Computed values

Task: estimate the r²SCAN result for IrZr6Se2 (P-62m).
Answer: unscreened Drude ħω_p 3.26 eV, unscreened plasma energy (minimum over polarisation directions) 1.93 eV, lowest volume plasmon energy Ep 18.02 eV, plasmonic FOM (−Re ε/Im ε) at 633 nm 0.10, solar absorptance αs (opaque) 39 % and visible light transmittance of a 10 nm film 19 %

Q: What does r2SCAN+U give for Sr2NbMoO6 (Fm-3m)?
A: The energy above hull (E_hull) is 21 meV/atom and the ρ_calc is 5.76 g/cc.

Q: What does HSE give for UBaRb2Te4 (P2/m)?
A: The theoretical smallest direct gap is 1.85 eV.

Task: estimate the r²SCAN result for CuAu7Al2 (I4/mmm).
Answer: unscreened Drude ħω_p 7.46 eV, plasmonic FOM (−Re ε/Im ε) at 633 nm 2.6, solar absorptance αs (opaque) 17 %, visible light transmittance of a 10 nm film 38 %, hyperbolic bandwidth 0.00 eV and mean imaginary dielectric constant ε₂ due to interband transitions at wavelengths of 800 to 2500 nm 44